- orthorhombic Pt1 Ru3 (space group Imm2, #44), V_Pt^{0}, 36-atom cell, Ru-rich growth conditions: PBEsol defect formation enthalpy ΔHf 2.51 eV